Simulation summary

Compound  Space group  Theory  Energy relative to the ordered R-3m structure [meV per atom]
In2CO  #227  DFT (PBE)  13.32